First-principles data

[HSE06 hybrid DFT] o-HfO2 (Pca21, orthorhombic), H_{i}–Ta_{Hf} pair, charge -1, spin 1/2, about C1 symmetry, nucleus: Hf with 7 O at 2.04 to 2.25 Å, 3.4 Å from the atom with the most spin (remark: hardly checked against measurements for such a metal; the electron may be partly the host's own; the isotropic part lacks core polarization): isotropic hyperfine coupling constant of ¹⁷⁷Hf = 20.4 MHz, ¹⁷⁷Hf dipolar HFC A_dip (A∥ = A_iso + 2A_dip) = -0.58 MHz